DFT results

| crystal | case | functional | remark | distance from O to the nearest host atom [Å] | coordination number of O |
|---|---|---|---|---|---|
| excess oxygen atom in a-Ru₃₇Ta₃₇N₂₆ | mean across simulation cells, at the energetically most favorable site | r2SCAN | a learned potential made the glass | 2.02 | 3.7 |